{"compound": "indium gallium aluminum arsenide (InGaAlAs3)", "space_group": "No. 156", "system": "neutral Al-site vacancy (VAl), 24-atom supercell, referenced to the pure elements", "method": "DFT (r2SCAN)", "remark": "doubtful: it includes the strain energy of another functional's geometry", "defect formation energy [eV]": 4.1}